Calculated properties

HSE06 on r2SCAN geometries gives an O atom (bonded to 1 In, 1 Ga and 1 Zn; to 2 In, 1 Ga and 1 Zn without the defect; 3.05 Å from the defect) at interstitial H (charge -1; as a hydroxyl; nearest metals Zn at 2.3 Å, Zn at 2.5 Å, Zn at 2.6 Å, In at 2.7 Å and Ga at 3.3 Å) in amorphous InGaZnO4 (remark: such values missed their lab check; a learned potential made the glass; it may ionize in a larger cell; metals trap two of the electrons, and in HSE06 such forms are almost never as stable as charge +1) a quadrupole coupling C_Q of ¹⁷O of 5.38 MHz.
HSE06 on r2SCAN geometries gives an O atom (bonded to 1 In, 1 Ga and 1 Zn at 1.82 to 2.13 Å) in amorphous In-Ga-Zn oxide (In:Ga:Zn = 2:3:1) (defect-free, quenched sample 1) (remark: such values missed their lab check; a learned potential made the glass) a quadrupole coupling C_Q of ¹⁷O of 5.05 MHz.
LAK on r2SCAN geometries predicts that an O atom (bonded to 3 Ga; 3.72 Å from the defect) at interstitial H (charge +1; as a hydroxyl; nearest metals In at 2.4 Å, Ga at 2.5 Å, In at 2.6 Å, Ga at 3.0 Å and Ga at 3.4 Å) in amorphous InGaO_x (In/Ga = 1/5) (remark: such values missed their lab check; a learned potential made the glass) has a quadrupole coupling C_Q of ¹⁷O of 3.63 MHz.
r2SCAN meta-GGA predicts that an O atom (bonded to 1 In and 2 Ga; 3.99 Å from the defect) at an O vacancy holding one H (charge +1; as H on metal; the missing O was bonded to 2 In, 1 Ga and 1 Zn; nearest metals In at 2.1 Å, In at 2.2 Å, Ga at 2.2 Å, Zn at 2.6 Å and Zn at 3.6 Å) in amorphous phase of In-Ga-Zn-O with 1:3:2 cation stoichiometry (remark: such values missed their lab check; a learned potential made the glass) has a quadrupole coupling C_Q of ¹⁷O of 4.48 MHz and a field-gradient asymmetry η of 0.32.
HSE06 on r2SCAN geometries predicts that an O atom (bonded to 2 Ga and 2 Zn; 2.62 Å from the defect) at an O vacancy holding one H (charge +1; as H on metal; the missing O was bonded to 2 Ga and 1 Zn; nearest metals Ga at 1.9 Å, Zn at 1.9 Å, Ga at 2.4 Å, Ga at 2.4 Å and Ga at 3.4 Å) in amorphous phase of In-Ga-Zn-O with 2:1:1 cation stoichiometry (remark: such values missed their lab check; a learned potential made the glass; the sign means little, as η is near 1) has a quadrupole coupling C_Q of ¹⁷O of 2.63 MHz.
LAK on r2SCAN geometries predicts that an O atom (bonded to 1 In, 2 Ga and 1 Zn; 3.80 Å from the defect) at an O vacancy (charge 0; the missing O was bonded to 1 In, 1 Ga and 1 Zn; nearest metals Ga at 1.6 Å, Zn at 1.8 Å, In at 2.0 Å, Zn at 3.4 Å and Ga at 3.5 Å) in amorphous phase of In-Ga-Zn-O with 1:2:1 cation stoichiometry (remark: such values missed their lab check; a learned potential made the glass) has a quadrupole coupling C_Q of ¹⁷O of 4.09 MHz.
HSE06 on r2SCAN geometries predicts that an O atom (bonded to 2 In and 1 Ga; 3.85 Å from the defect) at interstitial H (charge +1; as a hydroxyl; nearest metals In at 2.5 Å, In at 2.6 Å, In at 2.8 Å, In at 2.9 Å and In at 2.9 Å) in amorphous InGaO_x (In/Ga = 3/1) (remark: such values missed their lab check; a learned potential made the glass) has a quadrupole coupling C_Q of ¹⁷O of 5.88 MHz.
r2SCAN meta-GGA predicts that an O atom (bonded to 1 In and 2 Ga; 3.17 Å from the defect) at an O vacancy (charge +2; the missing O was bonded to 2 In and 1 Ga; nearest metals In at 2.1 Å, Ga at 2.5 Å, In at 2.6 Å, In at 3.2 Å and In at 3.3 Å) in amorphous InGaO_x (In/Ga = 1/1) (remark: such values missed their lab check; a learned potential made the glass; includes a lasting rearrangement of the glass) has a quadrupole coupling C_Q of ¹⁷O of 5.66 MHz and a field-gradient asymmetry η of 0.30.
r2SCAN meta-GGA predicts that an O atom (bonded to 2 In and 2 Zn; 3.25 Å from the defect) at an O vacancy holding one H (charge +1; as H on metal; the missing O was bonded to 2 In and 2 Zn; nearest metals Zn at 2.0 Å, Zn at 2.1 Å, In at 2.1 Å, In at 2.4 Å and Zn at 3.4 Å) in amorphous In-Zn oxide (In:Zn = 1:2) (remark: such values missed their lab check; a learned potential made the glass) has a quadrupole coupling C_Q of ¹⁷O of -1.31 MHz and a field-gradient asymmetry η of 0.66.
r2SCAN meta-GGA gives an O atom (bonded to 1 In and 2 Zn; to 1 In, 1 Ga and 1 Zn without the defect; 2.44 Å from the defect) at an O vacancy holding one H (charge -1; as H on metal; the missing O was bonded to 2 Ga and 1 Zn; nearest metals Ga at 1.6 Å, Zn at 2.0 Å, In at 3.0 Å, Zn at 3.2 Å and Zn at 3.4 Å) in amorphous phase of In-Ga-Zn-O with 1:1:2 cation stoichiometry (remark: such values missed their lab check; a learned potential made the glass; it may ionize in a larger cell; metals trap two of the electrons, and in HSE06 such forms are almost never as stable as charge +1; includes a lasting rearrangement of the glass) a quadrupole coupling C_Q of ¹⁷O of 5.76 MHz and a field-gradient asymmetry η of 0.64.
HSE06 on r2SCAN geometries predicts that an O atom (bonded to 3 In at 2.10 to 2.19 Å) in glassy In2O3 (pristine structure from quench run 4) (remark: such values missed their lab check; a learned potential made the glass) has a quadrupole coupling C_Q of ¹⁷O of 4.90 MHz.
LAK on r2SCAN geometries predicts that an O atom (of a hydroxyl; neighbours Ga at 1.96 Å (which has 3 O), Zn at 1.99 Å (4 O), In at 2.30 Å (5 O); H at 1.035 Å; 1.04 Å from the defect) at an O vacancy holding two H (charge +2; as one H on metal and a hydroxyl; the missing O was bonded to 2 In and 2 Ga; nearest metals Ga at 1.8 Å, Ga at 2.2 Å, In at 2.4 Å, In at 2.5 Å and Zn at 3.5 Å) in amorphous phase of In-Ga-Zn-O with 4:2:3 cation stoichiometry (remark: such values missed their lab check; a learned potential made the glass) has a quadrupole coupling C_Q of ¹⁷O of -2.73 MHz and a field-gradient asymmetry η of 0.28.
HSE06 on r2SCAN geometries predicts that an O atom (bonded to 1 In and 2 Ga at 1.85 to 2.17 Å) in amorphous phase of In-Ga-Zn-O with 5:1:6 cation stoichiometry (pristine structure from quench run 3) (remark: such values missed their lab check; a learned potential made the glass) has a quadrupole coupling C_Q of ¹⁷O of 5.89 MHz.
HSE06 on r2SCAN geometries predicts that an O atom (bonded to 2 In and 2 Zn; 3.92 Å from the defect) at an O vacancy holding one H (charge -1; as H on metal; the missing O was bonded to 2 Ga and 1 Zn; nearest metals Zn at 1.7 Å, Ga at 1.8 Å, Ga at 2.6 Å, Zn at 2.9 Å and In at 3.2 Å) in amorphous phase of In-Ga-Zn-O with 2:1:2 cation stoichiometry (remark: such values missed their lab check; a learned potential made the glass; it may ionize in a larger cell; metals trap two of the electrons, and in HSE06 such forms are almost never as stable as charge +1; includes a lasting rearrangement of the glass) has a quadrupole coupling C_Q of ¹⁷O of 2.47 MHz.
HSE06 on r2SCAN geometries gives an O atom (bonded to 4 In; 3.79 Å from the defect) at interstitial H (charge -1; as a hydroxyl; nearest metals In at 2.6 Å, Zn at 2.6 Å, In at 2.7 Å, In at 2.8 Å and Zn at 2.9 Å) in amorphous phase of In-Ga-Zn-O with 10:1:1 cation stoichiometry (remark: such values missed their lab check; a learned potential made the glass; it may ionize in a larger cell; metals trap two of the electrons, and in HSE06 such forms are almost never as stable as charge +1) a quadrupole coupling C_Q of ¹⁷O of 2.29 MHz.
r2SCAN meta-GGA gives an O atom (of a hydroxyl; neighbours Ga at 1.92 Å (which has 4 O), Ga at 2.06 Å (5 O); H at 0.981 Å; 0.98 Å from the defect) at interstitial H (charge -1; as a hydroxyl; nearest metals Ga at 2.4 Å, Ga at 2.5 Å, Ga at 2.5 Å, Ga at 2.6 Å and Ga at 2.9 Å) in glassy Ga2O3 (remark: such values missed their lab check; a learned potential made the glass; metals trap two of the electrons, and in HSE06 such forms are almost never as stable as charge +1) a quadrupole coupling C_Q of ¹⁷O of 6.29 MHz and a field-gradient asymmetry η of 0.75.